Calculated properties

ordered Ir2Si0.5Ge0.5 (No. 14), 2/2 superlattice; DFT-r2SCAN; calculated band gap: 0.00 eV
Nb3Ru2V3 (No. 12), 2/2 superlattice; DFT-r2SCAN; calculated band gap: 0.00 eV